Computed values

compound & space group & theory & remark & result \\
\hline
ordered In₀.₅Ga₀.₅O & C2/c & MACE-MPA-0 (machine-learned potential) & - & mean atomic volume 18.4 Å³/atom \\
ordered Hf₀.₂₅Ti₀.₇₅N & Pmmm & PBEsol & - & density of electronic states g(E) within roughly 0.2 eV on either side of the Fermi level 0.379 states/eV per atom; arithmetic mean of the Voigt and Reuss shear moduli 186.3 GPa; VRH Young's modulus 459.7 GPa; Poisson's ratio (Voigt–Reuss–Hill average) 0.234; vL (polycrystal) 8.224 km/s; aggregate shear-wave velocity VS 4.846 km/s \\
NaCuC₂ & P4/mmm & r2SCAN & without LO-TO splitting & top zone-centre optical mode 2001 1/cm \\
ScPd₅As & P4/mmm & HSE06 & - & mean atomic volume 15.9 Å³/atom \\